r2SCAN meta-GGA run on Lu2RuNi3 [R-3m] finished: N(E) within ~0.2 eV of E_F = 0.908 states/eV per atom
RS-DDH run on HfZr2C3 [P3m1], (0001) biaxial strain, ε = -1.6% finished: calculated E_g = 0.69 eV
DFT (PBEsol) run on CdHg4Zn3S8 [P3m1] (remark: doubtful: the gap is so narrow that the bands may be crossed or inverted) finished: calculated E_g = 0.10 eV
MACE-MPA-0 (machine-learned potential) run on Pt2Co3 [R-3m] finished: bulk modulus B = 226 GPa
PBE0 run on Ga3Al5As4P4 [R3m] finished: calculated direct gap E_g,dir = 2.717 eV
r2SCAN meta-GGA run on GaAlN2 [R3m], +1% biaxial strain in the (10-10) plane finished: E(ε) − E(0) = 2.848 meV atom⁻¹, average in-plane normal stress (+ tensile, − compressive) = 4.141 GPa
N12-SX run on BaMgSbF [P4/nmm] finished: calculated direct gap E_g,dir = 1.452 eV
DFT (PBEsol) run on GaAl3PSb3 [Cm] finished: bulk modulus B = 59 GPa